Simulation summary

| formula | symmetry | system | functional | remark | result |
|---|---|---|---|---|---|
| β-Sn | - | - | r2SCAN | - | ρλ perpendicular to the c-axis 8.259 10⁻¹⁶ Ω m²; out-of-plane (c-axis) ρλ product 9.696 10⁻¹⁶ Ω m² |
| Ge2O | P-3m1 | - | r2SCAN | doubtful: it relaxed to a cell whose proportions differ from the given one's by over 8% | ρλ perpendicular to the c-axis 6.644 10⁻¹⁶ Ω m²; out-of-plane (c-axis) ρλ product 18.68 10⁻¹⁶ Ω m² |
| L12 Pt₃Sn | Pm3̄m | (001)-plane biaxial strain: +2% | PBEsol | - | ρλ perpendicular to the c-axis 36.88 10⁻¹⁶ Ω m²; out-of-plane (c-axis) ρλ product 27.65 10⁻¹⁶ Ω m²; strain energy 9.151 meV atom⁻¹; avg. in-plane stress (+ = tension) 4.320 GPa |
| trigonal HfTi₂C₃ | P3̄m1 | - | PBEsol | - | ρλ perpendicular to the c-axis 25.67 10⁻¹⁶ Ω m²; out-of-plane (c-axis) ρλ product 21.58 10⁻¹⁶ Ω m²; Poisson's ratio (Voigt–Reuss–Hill average) 0.211; isotropic aggregate V_P 7.913 km s⁻¹; transverse sound velocity v_t of the polycrystalline aggregate 4.788 km s⁻¹; θ_D^el 715.3 K |
| AlNbCN | P3m1 | - | PBEsol | - | ρλ perpendicular to the c-axis 11.55 10⁻¹⁶ Ω m²; out-of-plane (c-axis) ρλ product 16.95 10⁻¹⁶ Ω m² |
| hexagonal ordered Hf₀.₅Zr₀.₅N | P6̄m2 | - | PBEsol | - | ρλ perpendicular to the c-axis 27.48 10⁻¹⁶ Ω m²; out-of-plane (c-axis) ρλ product 6.507 10⁻¹⁶ Ω m²; Poisson's ratio (Voigt–Reuss–Hill average) 0.250; isotropic aggregate V_P 6.770 km s⁻¹; transverse sound velocity v_t of the polycrystalline aggregate 3.907 km s⁻¹; θ_D^el 570.5 K |
| L10 AuCu | P4/mmm | - | r2SCAN | - | ρλ perpendicular to the c-axis 7.507 10⁻¹⁶ Ω m²; out-of-plane (c-axis) ρλ product 8.888 10⁻¹⁶ Ω m² |
| tetragonal Nb₃Ru₂Al | P4/mmm | - | PBEsol | - | ρλ perpendicular to the c-axis 8.217 10⁻¹⁶ Ω m²; out-of-plane (c-axis) ρλ product 25.42 10⁻¹⁶ Ω m²; Poisson's ratio (Voigt–Reuss–Hill average) 0.328; isotropic aggregate V_P 5.741 km s⁻¹; transverse sound velocity v_t of the polycrystalline aggregate 2.902 km s⁻¹; θ_D^el 384.8 K |
| Nb2TaRu3 | P4/mmm | - | r2SCAN | - | ρλ perpendicular to the c-axis 7.644 10⁻¹⁶ Ω m²; out-of-plane (c-axis) ρλ product 8.366 10⁻¹⁶ Ω m²; Poisson's ratio (Voigt–Reuss–Hill average) 0.382; isotropic aggregate V_P 5.327 km s⁻¹; transverse sound velocity v_t of the polycrystalline aggregate 2.325 km s⁻¹; θ_D^el 311.4 K |
| hexagonal LiAg | P6̄m2 | in the LiPt lattice | r2SCAN | - | ρλ perpendicular to the c-axis 7.823 10⁻¹⁶ Ω m²; out-of-plane (c-axis) ρλ product 9.695 10⁻¹⁶ Ω m² |
| B11 TiAu | P4/nmm | - | PBEsol | - | ρλ perpendicular to the c-axis 11.18 10⁻¹⁶ Ω m²; out-of-plane (c-axis) ρλ product 25.97 10⁻¹⁶ Ω m² |
| TaSiGe2 | R-3m | - | r2SCAN | - | ρλ perpendicular to the c-axis 12.75 10⁻¹⁶ Ω m²; out-of-plane (c-axis) ρλ product 12.14 10⁻¹⁶ Ω m² |
| Ag | Fm-3m | -3% biaxial strain in the (001) plane | r2SCAN | - | ρλ perpendicular to the c-axis 8.438 10⁻¹⁶ Ω m²; out-of-plane (c-axis) ρλ product 8.266 10⁻¹⁶ Ω m²; avg. in-plane stress (+ = tension) -3.063 GPa |
| hexagonal YGa₂ | P6/mmm | (0001)-plane biaxial strain: +2.4% | r2SCAN | - | ρλ perpendicular to the c-axis 14.31 10⁻¹⁶ Ω m²; out-of-plane (c-axis) ρλ product 10.80 10⁻¹⁶ Ω m² |
| TiW2CN2 | P-6m2 | - | PBEsol | - | ρλ perpendicular to the c-axis 18.72 10⁻¹⁶ Ω m²; out-of-plane (c-axis) ρλ product 104.0 10⁻¹⁶ Ω m²; Poisson's ratio (Voigt–Reuss–Hill average) 0.204; isotropic aggregate V_P 7.547 km s⁻¹; transverse sound velocity v_t of the polycrystalline aggregate 4.601 km s⁻¹; θ_D^el 704.1 K |
| α-Ta | - | +3% biaxial (001) strain at constant perpendicular cell length | r2SCAN | - | ρλ perpendicular to the c-axis 4.790 10⁻¹⁶ Ω m²; out-of-plane (c-axis) ρλ product 4.402 10⁻¹⁶ Ω m²; strain energy 41.62 meV atom⁻¹; avg. in-plane stress (+ = tension) 11.74 GPa |